r2SCAN predicts that the (10-10) surface of FeWN2 (P63/mmc) has a surface energy of 2.6 J/m2.

r2SCAN+rVV10 gives Mg2Sc2Te5 (P63/mmc) an atomisation energy per atom of 3.94 eV atom⁻¹.

r2SCAN+rVV10 gives La3RhC4 (C2/m) a shear modulus μ of 32 GPa and a Young's modulus (Y) of 86 GPa.

r2SCAN gives Nb$_2$ReRuAu$_2$ (P4mm) (remark: the magnetic order is undecided) a maximum atomic magnetic moment μ$_{max}$ of 0.32 Bohr magnetons, a μ_0M_s of 0.07 T, an absolute DOS spin polarization at E$_F$ of 2 % and an E(lowest non-FM order) − E(FM) of 1 meV per magnetic atom.